First-principles data

Formula, System, Theory, Remark, Shortest bond from adsorbate Cl to surface W [Å], Shortest bond from adsorbate Mo to surface W [Å], Largest change in Mo-Cl bond length on adsorption [Å]
adsorbed MoCl5 on bare W(110), "adsorbed without dissociation, 0.88/nm²", r2SCAN+rVV10, "at best metastable, as a reacted form is lower in r2SCAN+rVV10", 2.41, 2.63, 0.365